First-principles data

formula, symmetry, system, theory, remark, result
TiP, Fm-3m, on the lattice of ScP, mTASK, -, density of states within about 0.2 eV of the Fermi level 0.884 states/eV per atom; mean Fermi velocity 4.602 10⁵ m/s
Ga₂AsTe, P6₃/mmc, -, HSE12, doubtful, density of states within about 0.2 eV of the Fermi level 0.268 states/eV per atom
PtRu8, I4/mmm, -, WC, -, density of states within about 0.2 eV of the Fermi level 1.060 states/eV per atom
La₂NiCu, P4/mmm, -, OFR2, -, density of states within about 0.2 eV of the Fermi level 1.015 states/eV per atom; mean Fermi velocity 3.797 10⁵ m/s
uranium trisilicide (USi₃), Pm3̄m, (001)-plane biaxial strain: +0.5%, hybrid DFT (HSE06), -, "density of states within about 0.2 eV of the Fermi level 0.537 states/eV per atom; mean Fermi velocity 5.024 10⁵ m/s; energy relative to the unstrained cell 0.157 meV/atom; mean in-plane stress, positive in tension 0.794 GPa"
LaPd₂Al₂, P4/nmm, -, rev-vdW-DF2, -, density of states within about 0.2 eV of the Fermi level 0.728 states/eV per atom
CaZn, Cmcm, +2.4% shear strain between [100] and [010], DFT (r2SCAN), -, density of states within about 0.2 eV of the Fermi level 0.748 states/eV per atom; energy relative to the unstrained cell 0.906 meV/atom; shear stress 0.461 GPa
NiAs-type niobium monosulfide, -, -, DFT (r2SCAN), -, density of states within about 0.2 eV of the Fermi level 0.662 states/eV per atom; mean Fermi velocity 5.500 10⁵ m/s
MgNi₆Ga, P4/mmm, fixed MgPt₆Ga cell, DFT-PBEsol, -, density of states within about 0.2 eV of the Fermi level 1.201 states/eV per atom; spin polarisation near the Fermi level -68.39 %; largest spin moment on one atom 0.465 μB
cesium hexafluoroiridate(IV) (Cs₂IrF₆), Fm3̄m, -, AM05, -, density of states within about 0.2 eV of the Fermi level 0.918 states/eV per atom; spin polarisation near the Fermi level -97.86 %; largest spin moment on one atom 0.697 μB
Mg4Pt2GaSn, P-6m2, -0.5% uniaxial strain along [1-100], DFT (r2SCAN), -, "density of states within about 0.2 eV of the Fermi level 0.163 states/eV per atom; energy relative to the unstrained cell 0.183 meV/atom; uniaxial stress, positive in tension -0.654 GPa"
Ga₃Al₂N₃Sb₂, Cm, -, TASK, -, density of states within about 0.2 eV of the Fermi level 0.084 states/eV per atom
cubic Laves phase yttrium dialuminide, -, -, DFT-PBEsol, doubtful, density of states within about 0.2 eV of the Fermi level 0.642 states/eV per atom
BaIrPb, P4/nmm, -, DFT-PBEsol, -, density of states within about 0.2 eV of the Fermi level 0.714 states/eV per atom
half-Heusler LiInSn, F4̄3m, -, optB88-vdW, -, density of states within about 0.2 eV of the Fermi level 0.088 states/eV per atom; shear modulus (Hill average) 20.28 GPa; Young's modulus (Hill average) 50.16 GPa; elastic constant C11 51.79 GPa; elastic constant C12 21.74 GPa; elastic constant C44 24.79 GPa
ditungsten boride (W₂B), I4/mcm, under uniaxial strain of -2.25% in the [001] direction, LDA (VWN), -, density of states within about 0.2 eV of the Fermi level 0.608 states/eV per atom